Calculated properties

[PBEsol on HSE06 geometries] aluminum nitride, S–Sc complex (S_{N}–Sc_{Al}), charge 0, spin 1/2, about Cs symmetry, nucleus: Sc with 4 N at 2.05 to 2.46 Å and 1 S at 2.39 Å, part of the defect and with the most spin (remark: transition-metal guests' couplings missed their lab check; the orbital term is left out, and may be large): ⁴⁵Sc isotropic hfc constant = -40.9 MHz, axial ⁴⁵Sc HFC parameter b (A_∥ = A_iso + 2b) = -20.4 MHz
[PBEsol on HSE06 geometries] 4H-silicon carbide, Sc–O complex (Sc_{Si}–O_{i}), 4H polytype, charge 0, spin 1/2, on the quasi-cubic site of Si, about Cs symmetry, nucleus: Sc with 1 O at 2.03 Å and 5 C at 2.08 to 2.77 Å, part of the defect, 2.42 Å from the atom with the most spin (remark: transition-metal guests' couplings missed their lab check): ⁴⁵Sc isotropic hfc constant = -20.1 MHz, axial ⁴⁵Sc HFC parameter b (A_∥ = A_iso + 2b) = 4.40 MHz